Simulation summary

compound & system & theory & remark & excess energy per surface area (mean of both faces, relative to the crystal) [J/m²] & energy relative to the bulk monoclinic (P21/c) phase [meV per cation] & vacuum level at the polarization's positive face minus that at its negative face [eV] \\
\hline
polar o-phase (Pca21) ZrO$_2$ (001) film with 3 layers of metal ions and vacuum on both sides & without surface passivation, polar axis along [001], surfaces designated by the film's polarization as cut & r2SCAN+rVV10 & not checked against measurements; the film left that phase as it relaxed, and what it became depends on the search & 1.683 & 969.3 & -0.02 \\